DFT results

According to r2SCAN with spin–orbit coupling, p-type conduction in strontium calcium germanide (SrCaGe) [#62] (remark: The undoped crystal's own electrons and holes change the coefficient by 10 μV/K or more up to 10¹⁸ per cm³ at 600 K and up to 10¹⁹ at 900 K, and the second set's often at heavier doping and lower temperature too. Those values, of which some even have their sign reversed, hang on the gap, and on giving electrons and holes the same relaxation time. r2SCAN usually makes a gap too narrow. HSE06 gives these bands a gap of 0.86 eV) has a highest power factor over relaxation time (300 K) of 12 ×10¹⁰ W/(m K² s), a highest power factor over relaxation time (600 K) of 22 ×10¹⁰ W/(m K² s) and a highest power factor over relaxation time (900 K) of 29 ×10¹⁰ W/(m K² s).

According to r2SCAN+rVV10, HgCd7Te8 [F-43m] has a vibrational free energy (50 K) of 16 meV/atom, a vibrational free energy (100 K) of 7 meV/atom, a vibrational free energy (200 K) of -26 meV/atom, a vibrational free energy (298 K) of -71 meV/atom, a vibrational free energy (600 K) of -253 meV/atom and a vibrational free energy (1000 K) of -554 meV/atom.

At the r2SCAN+rVV10 level, NpBr3 (neptunium(III) bromide) [#176] shows a rms displacement at 298 K (Np, c) of 0.090 Å, a rms displacement at 298 K (Np, perpendicular to c) of 0.107 Å, a rms displacement at 298 K (Br, c) of 0.109 Å and a rms displacement at 298 K (Br, perpendicular to c) of 0.111 Å.

At the r²SCAN level, hexagonal Mn3Ge [P63/mmc] (at 600 K) shows a frequency below which heat is carried (50%) of 131 cm-1 and a frequency below which heat is carried (90%) of 200 cm-1.

According to r2SCAN+rVV10, ZnWO4 (zinc tungsten oxide) [#15] (remark: without LO-TO splitting) has a top optical phonon of 914 cm⁻¹. Experimentally, ZnWO4 (wolframite, P2/c) has a highest zone-centre phonon of 906.9 cm⁻¹ (highest Raman-active mode (Ag); infrared modes not listed, Raman spectroscopy).

At the r2SCAN+rVV10 level, PbCl2-type BaBrCl [Pnma] shows a rms displacement at 298 K (Ba, a) of 0.153 Å, a rms displacement at 298 K (Ba, b) of 0.149 Å, a rms displacement at 298 K (Ba, c) of 0.151 Å, a rms displacement at 298 K (Br, a) of 0.163 Å, a rms displacement at 298 K (Br, b) of 0.147 Å and a rms displacement at 298 K (Br, c) of 0.141 Å.

At the r2SCAN+U and HSE06 level, Ti2O2F3 [#9] (remark: signs depend on the cell's orientation) shows a piezoelectric stress coefficient (e11) of 0.06 C/m², a piezoelectric stress coefficient (e12) of 0.12 C/m², a piezoelectric stress coefficient (e13) of 0.00 C/m², a piezoelectric stress coefficient (e15) of -0.25 C/m², a piezoelectric stress coefficient (e24) of -0.76 C/m² and a piezoelectric stress coefficient (e26) of 0.35 C/m².

At the r2SCAN+U and HSE06 level, MnScO3 [P21/c] shows a static permittivity of 25.